Calculated properties

Task: estimate the r²SCAN result for YBiGaAlO6 [No. 4].
Answer: net magnetic moment μ 0.0 Bohr magnetons per atom

Q: What does r2SCAN+U give for Na3CaFe2(PO4)3 [P-1] (remark: the magnetic order is undecided)?
A: The net magnetic moment μ is 0.0 Bohr magnetons per atom.